Computed values

With SCAN, we obtain for orthorhombic TiBaTe2H2 (space group Pmm2) (+1.5% equibiaxial strain in (100)) a calculated band gap of 0.25 eV.

With GW (G0W0 from PBE), we obtain for tetragonal calcium fluoride (CaF2) (space group P42/mnm) a calculated band gap of 10.27 eV. In the lab, CaF2 (fluorite, Fm-3m) shows a band gap of 12.0 eV.